Calculated properties

compound  symmetry  case  theory  remark  result  experiment
FeSn2  I4/mcm  +3% shear strain between [100] and [001]  r²SCAN  -  magnetic moment 0.60 μB/atom  -
wurtzite SiC  -  started as wurtzite  LDA  -  ΔEf -0.27 eV/atom  SiC (cubic, beta, F-43m): formation enthalpy -65.3 kJ/mol, or -0.338 eV/atom (298.15 K)
zinc cadmium mercury sulfide Zn₃CdHg₂S₆  P1  -  r2SCAN+SOC  -  calculated lowest direct band-gap energy E_dir 1.334 eV  -
Fe2B  I4/mcm  at 1.5 GPa  LDA  -  magnetic moment 1.03 μB/atom  Fe2B (I4/mcm) at ambient pressure: saturation moment per atom 1.27 μB (extrapolated to 0 K)
barium titanium aluminum oxide BaTi₂AlO₆  Cm  +2% uniaxial strain along [001]  optB88-vdW  -  magnetic moment 0.10 μB/atom  -
copper cobalt tin selenide CuCoSnSe₄  Imma  +3% biaxial strain in the (001) plane  r²SCAN  -  strain energy 12.67 meV/atom; ⟨σ∥⟩ (tension positive) 3.093 GPa  -
Ba2LaTaO6  P21/c  +4.5% shear strain between [001] and [010]  r²SCAN  -  electron band mass 0.83 m_e  -
wolframite InNbO₄  -  +1.5% uniaxial strain along [010]  HSE03  -  calculated lowest direct band-gap energy E_dir 4.618 eV; median of the optical transition energies 8.486 eV  -
scandium indium oxide ScInO₃  P2/m  -  r²SCAN  -  cell volume per atom 19.9 Å^3/atom  -
SbAs₅S₃Se₆  Cm  -3% uniaxial strain along [100]  r2SCAN+D3(BJ)  -  calculated lowest direct band-gap energy E_dir 0.649 eV  -
intermetallic MgIrNiGa  F-43m  -  HSEsol  -  cell volume per atom 13.1 Å^3/atom  -
intermetallic Mn₂AlPt  P4/mmm  -  OFR2  not the ground state  ΔEf -0.45 eV/atom  -